First-principles data

DFT (r2SCAN) predicts that the recoil ejection of HfF5 from the surface of initially bare monoclinic HfO2(-111), then modified (O replaced by 2 F: 10.7 per nm²) (kick along the outward normal to the group HfF5 as a whole with ligands that it shared with its neighbours, which has 2 Hf-F and 3 F-Hf bonds to the surface and whose Hf lies 1.89 Å below the highest atom, 1.31 nm² cell at 0 K) has a pre-recoil average Bader net charge of the hafnium atoms bonded to it of 2.74 e.